Calculated properties

Formula & Space group & Case & Theory & Remark & Result \\
\hline
Li$_3$Sb(OH)$_6$Cl$_2$ & No. 166 & - & r²SCAN & - & shear modulus 16 GPa; Young's modulus 40 GPa \\
ScGe$_2$ & No. 70 & - & r²SCAN & - & volume 18.3 Å³ per atom \\
Ni$_7$Pd$_5$ & No. 12 & - & r²SCAN & - & net magnetic moment 0.62 μB per atom \\
Ba$_4$Y$_3$F$_{17}$ & No. 148 & (02$\bar{2}$1) surface plane & r²SCAN & - & surface energy 0.61 J/m² \\
andalusite-type Al$_2$GeO$_5$ & - & - & HSE06 & - & calculated band gap 5.70 eV \\
Al2CS & C222 & - & r²SCAN & - & density 2.68 g/cm³; energy above competing phases 28 meV/atom; cohesive energy 5.14 eV/atom \\
Ca$_3$AgCdAs$_2$Te$_2$ & No. 160 & - & r²SCAN & - & formation energy -1.15 eV per atom \\
Y$_2$GeS$_4$ & No. 227 & - & r²SCAN+rVV10 & - & volume 25.3 Å³ per atom \\
MgTc$_2$O$_8$ & No. 164 & - & r²SCAN & - & shear modulus 14 GPa; Young's modulus 35 GPa \\
Cd$_5$SeS$_4$ & No. 160 & - & HSE06+D3 & - & formation energy -0.73 eV per atom \\
AgBeAlTe$_3$ & No. 9 & - & HSE06 & - & calculated least direct gap 2.11 eV \\
PbHfS$_3$ & No. 161 & - & r²SCAN & - & net magnetic moment 0.00 μB per atom \\
Sm$_3$SbO$_7$ & No. 63 & (011) surface plane & r²SCAN & - & surface energy 1.04 J/m² \\
Ca2HfZrO6 & P21/c & neutral O vacancy, O-rich & r²SCAN & - & formation energy 7.15 eV \\
AgIn$_5$Hf$_2$(BO$_3$)$_8$ & No. 176 & (0001) surface plane & r²SCAN & may be polar & surface energy 1.13 J/m² \\
Ag$_2$BiCu$_4$O$_8$ & No. 65 & - & r²SCAN & - & density 6.90 g/cm³; energy above competing phases 86 meV/atom; cohesive energy 3.71 eV/atom; states at Fermi level 0.25 per eV per atom \\